gas-phase dissociative ionization e⁻ + i-C3F7I → i-C3F7 + I⁺ + 2 e⁻, parent molecule: heptafluoro-2-iodopropane by PBE0-D3(BJ)//ωB97X-D3(BJ) -> thermodynamic energy threshold E_thr at 0 K 12.38 eV
dissociative (e,2e) ionization of gas-phase Co(SiH3)(CO)2 to SiH3⁺ and neutral Co(CO)2 by B2GP-PLYP-D3(BJ)//ωB97X-D3(BJ) (remark: not checked against measurements; the double hybrid and the other functionals disagree; a ground state's spin is unsure; spin-contaminated) -> thermodynamic energy threshold E_thr at 0 K 9.04 eV
ScCl3⁺ + H2O + 2e⁻ channel in electron ionization of gas-phase ScCl3(OH2) by CCSD(T)//ωB97X-D3(BJ) (remark: not checked against measurements) -> thermodynamic energy threshold E_thr at 0 K 12.37 eV
the gas-phase dissociative ionization e⁻ + Pb(OH)3 → Pb(OH)2⁺ + OH + 2 e⁻ by CCSD(T)//ωB97X-D3(BJ) (remark: not checked against measurements) -> thermodynamic energy threshold E_thr at 0 K 10.48 eV